{"formula": "BGe2Ru3Sc3", "sg": "#189", "xc": "r²SCAN", "ε_1 at 633 nm": 3.9, "absorptive part ε_2 of the complex permittivity for 633 nm light": 24}